Calculated properties

Calculations on magnesium zirconate (MgZrO3) [R-3, rhombohedral] (partner: Ru(0001), face: (0 1 5)) with r2SCAN with HSE06's edges yield a Schottky barrier for electron injection from ruthenium (0001) calculated using r2SCAN with HSE06 band-edge positions of 2.56 eV and a p-type Schottky barrier height with Ru(0001) (r2SCAN with HSE06 band edges) of 3.67 eV.